Computed values

Compound  Space group  Theory  States at the Fermi level [per eV per atom]
Cr5MnSi2  P-4m2  r²SCAN  0.64